DFT results

Calculations on Ba2MnGa2O6 (R-3m) with DFT (LDA) (remark: doubtful: it includes the strain energy of another functional's geometry) yield a formation energy per atom of -2.20 eV per atom.

Calculations on BiSc5Te4 (Immm) with DFT (r2SCAN) yield a formation energy per atom of -1.21 eV per atom.

Calculations on YGeNO2 (Imma) with SevenNet-l3i5+D3(BJ) (machine-learned potential) yield a formation energy per atom of -1.88 eV per atom.

Calculations on ZnSnMg2O4 (P2/m) with BLYP+D3 (remark: doubtful: it includes the strain energy of another functional's geometry) yield a formation energy per atom of -2.01 eV per atom.

With rVV10, we obtain for Sb4SeS2 (R-3m) a formation energy per atom of -0.22 eV per atom.

With TM, we obtain for Pt12Ag3Sn (P4/mmm) (remark: doubtful: it includes the strain energy of another functional's geometry) a formation energy per atom of -0.09 eV per atom.

With DFT-PBEsol, we obtain for InNbBr5 (Imma) a formation energy per atom of -0.86 eV per atom.

Calculations on Al5Mo (P321) with hybrid DFT (HSE06) yield a formation energy per atom of -0.27 eV per atom.

Calculations on Hf4TaNbSe6Te6 (P1) with vdW-DF (remark: doubtful: it includes the strain energy of another functional's geometry) yield a formation energy per atom of -0.90 eV per atom.

Calculations on Sn3Ir2La9 (P-3m1) with mBEEF (remark: doubtful: it includes the strain energy of another functional's geometry) yield a formation energy per atom of -0.63 eV per atom.

Calculations on W6NbTa (Cmmm) with PET-OMat-S (machine-learned potential) yield a formation energy per atom of -0.06 eV per atom.

With DFT-PBEsol, we obtain for Ga4Co6MoMn (I4/mmm) a formation energy per atom of -0.21 eV per atom.

Calculations on Ag2NiCu2Al5 (Cm) with MACE-MPA-0 (machine-learned potential) yield a formation energy per atom of -0.20 eV per atom.

With DFT (r2SCAN), we obtain for AgPt2Ni3 (Cm) (remark: doubtful: it includes the strain energy of another functional's geometry) a formation energy per atom of 0.06 eV per atom.

With PET-MAD-S 1.6 (machine-learned potential), we obtain for Al4PtIr3 (P2/m) a formation energy per atom of -0.92 eV per atom.

With hybrid DFT (HSE06), we obtain for Tl2MgBr2Cl2 (I4/mmm) a formation energy per atom of -1.40 eV per atom.

With DFT-PBEsol, we obtain for Cd4Se2STe (P1) (P1 order with 60% unlike pairs) (remark: doubtful: it relaxed to a cell whose proportions differ from the given one's by over 8%) a formation energy per atom of -0.51 eV per atom.

Calculations on Au9CuAg2 (C2/m) with DFT-PBEsol yield a formation energy per atom of -0.03 eV per atom.

Calculations on Sr2HfSnO6 (C2/m) with DFT (r2SCAN) yield a formation energy per atom of -3.14 eV per atom.

Calculations on Pt2Li7 (P-31m) with DFT (LDA) (remark: doubtful: it includes the strain energy of another functional's geometry) yield a formation energy per atom of -0.27 eV per atom.

With SevenNet-l3i5 (machine-learned potential), we obtain for CaBSbO5 (P3121) a formation energy per atom of -2.05 eV per atom.

With r2SCAN+SOC, we obtain for InPd2Ti (P4/mmm) a formation energy per atom of -0.60 eV per atom.

Calculations on Ni2RhIr5Zr8 (Cm) with hybrid DFT (HSE06) (remark: doubtful: it includes the strain energy of another functional's geometry) yield a formation energy per atom of -0.89 eV per atom.

With r2SCAN+rVV10, we obtain for Pt2MnSe6 (C2/m) (FM) a formation energy per atom of -0.50 eV per atom.

With hybrid DFT (HSE06), we obtain for BiNiNO (P4/nmm) (remark: doubtful: it includes the strain energy of another functional's geometry) a formation energy per atom of -0.09 eV per atom.

Calculations on Sn4AuAg2 (C2/m) with optB88-vdW (remark: doubtful: it includes the strain energy of another functional's geometry) yield a formation energy per atom of -0.01 eV per atom.

Calculations on CoMoW (Imm2) with RPA@r2SCAN (remark: doubtful: it includes the strain energy of another functional's geometry) yield a formation energy per atom of 0.34 eV per atom.

With DFT (r2SCAN), we obtain for Zn3CdS4 (P-4m2) a formation energy per atom of -0.92 eV per atom.

Calculations on Al2PAs (R3m) with DFT (r2SCAN) yield a formation energy per atom of -0.68 eV per atom.

With r2SCAN+SOC, we obtain for Sc5Ta4S (I4/mmm) (remark: doubtful: it includes the strain energy of another functional's geometry) a formation energy per atom of -0.34 eV per atom.

Calculations on a sheet of WMoS4 with DFT (r2SCAN) yield a formation energy per atom of -0.94 eV per atom.

Calculations on Au3Co3Mn2 (Pmmm) with DFT (LDA) (remark: doubtful: it includes the strain energy of another functional's geometry) yield a formation energy per atom of 0.22 eV per atom.